[PBEsol] CaLa2ZrO6 (R3): bulk modulus = 112 GPa
[MACE-MPA-0+D3(BJ) (machine-learned potential)] MgCd3SeTe3 (Cm): bulk modulus = 40 GPa
[MACE-MPA-0 (machine-learned potential)] Y2Ag4GaSi3 (Amm2): bulk modulus = 88 GPa
[PBEsol] CaRuPtSi2 (I-4m2): bulk modulus = 142 GPa
[LDA] Au3Ge (Pm-3m): bulk modulus = 154 GPa
[SevenNet-0+D3(BJ) (machine-learned potential)] SrCaCdAsP (Cmc2_1): bulk modulus = 48 GPa
[PBEsol] Ti2CrH2 (I4/mmm): bulk modulus = 165 GPa
[PBEsol] HfTiBS (P-3m1): bulk modulus = 161 GPa
[SevenNet-0+D3(BJ) (machine-learned potential)] CaTlO6I (P312): bulk modulus = 89 GPa
[PBEsol] Mg3Mn2HgS6 (P3m1) (remark: not the ground state): bulk modulus = 61 GPa
[PBEsol] Mg2BiN (R-3m): bulk modulus = 74 GPa
[PBEsol] SrAu3Ag2 (P6/mmm): bulk modulus = 100 GPa
[r2SCAN] Sn3PbS3Se (Cm): bulk modulus = 34 GPa
[PET-OMAD-S (machine-learned potential)] HfTi3CN3 (Pm-3m): bulk modulus = 251 GPa
[PET-OMat-S (machine-learned potential)] Na2Pb2Se3 (C2/m): bulk modulus = 21 GPa
[PET-OMat-S (machine-learned potential)] Cd3Hg2S3Se2 (R3m): bulk modulus = 48 GPa